- thermal ALD of Cu onto Cu(111) with alternating Cu(P(CH₃)₃)(acac) and (CH₃)₃CNH₂ pulses, precursor first, doses: 10 Pa for 2 s then 100 Pa for 10 s, with 5 s purges, acac: acetylacetonate: a mean-field microkinetic model on optB88-vdW//rev-vdW-DF2 (worse than guessing on published processes) (remark: this model missed its lab check; the model has no sink for the precursor's carbon, so any that stays limits growth; no growth of Cu; that may be false, as this functional puts deposition too far uphill; not yet steady) net Cu growth per cycle (200 °C) 0.040 atoms/nm²